Computed values

Q: What does r2SCAN meta-GGA give for NaBaBN2 (Aem2)?
A: The net spin moment is 0.00 μB/atom.

Task: estimate the r2SCAN meta-GGA result for MgCo3SiB (P-62m) (remark: the magnetic order is undecided).
Answer: net spin moment 0.00 μB/atom

Task: estimate the r2SCAN+rVV10 result for TlNi2S3 (Cmcm).
Answer: net spin moment 0.00 μB/atom

Q: What does r2SCAN+rVV10 give for LiLaGe2 (Pnma)?
A: The net spin moment is 0.00 μB/atom.

Q: What does r2SCAN meta-GGA give for LiTiNiIn (F-43m)?
A: The net spin moment is 0.00 μB/atom.

Task: estimate the r2SCAN+rVV10 result for NaBe4P3 (R-3m).
Answer: net spin moment 0.00 μB/atom

Task: estimate the r2SCAN+D4 result for Li2Bi2SiTe5 (P1).
Answer: net spin moment 0.00 μB/atom

Task: estimate the HSE06 hybrid DFT result for H2S (Fmm2).
Answer: net spin moment 0.00 μB/atom

Q: What does r2SCAN meta-GGA give for KHf3P4 (R-3m)?
A: The net spin moment is 0.00 μB/atom.

Q: What does vdW-DF-cx give for NbReO6 (I4mm)?
A: The net spin moment is 0.00 μB/atom.

Task: estimate the GGA-PBEsol result for CaNiAs (P63/mmc).
Answer: net spin moment 0.00 μB/atom

Task: estimate the r2SCAN meta-GGA result for MgHf2S3 (R3m).
Answer: net spin moment 0.00 μB/atom

Task: estimate the r2SCAN+rVV10 result for ScRuSb (Pnma).
Answer: net spin moment 0.00 μB/atom

Q: What does r2SCAN+rVV10 give for Na5AgTe3 (I-4m2)?
A: The net spin moment is 0.00 μB/atom.

Q: What does r2SCAN+rVV10 give for Li2IrPt (R-3m)?
A: The net spin moment is 0.00 μB/atom.

Q: What does r2SCAN meta-GGA give for RbCuO2 (Cmcm)?
A: The net spin moment is 0.00 μB/atom.

Task: estimate the r2SCAN meta-GGA result for HfSnS3 (Pnma).
Answer: net spin moment 0.00 μB/atom

Q: What does r2SCAN+rVV10 give for Ca4C3H4 (C2/m)?
A: The net spin moment is 0.00 μB/atom.

Q: What does r2SCAN meta-GGA give for ScF3 (P4/mbm)?
A: The net spin moment is 0.00 μB/atom.

Q: What does r2SCAN meta-GGA give for Pt2HfAl (P63/mmc)?
A: The net spin moment is 0.00 μB/atom.

Q: What does r2SCAN+rVV10 give for Ge2PoI2 (R3m)?
A: The net spin moment is 0.00 μB/atom.

Task: estimate the GGA-PBEsol result for PdAu3Tl2Sb2 (Pm).
Answer: net spin moment 0.00 μB/atom

Task: estimate the r2SCAN meta-GGA result for ThCuTl (P63mc).
Answer: net spin moment 0.00 μB/atom

Q: What does r2SCAN+rVV10 give for Cs2SBr4 (P4/mmm)?
A: The net spin moment is 0.00 μB/atom.